Simulation summary

We ran RPBE ΔSCF on r2SCAN+rVV10 geometries on a surface W atom (bonded to 10 W, and to N of the adsorbate; 0.1 Å above the adsorbate-free surface's top heavy atom) beside intact adsorbed pyrrole on pristine tungsten (110) substrate (coverage 0.88 per nm²) (remark: its lab check passed, but had no case like this) and found that its W 4f7/2 binding energy (referenced to the Fermi level, calibrated to one measured line) is 31.43 eV and its W 4f7/2 binding energy shift relative to the substrate peak is 0.04 eV.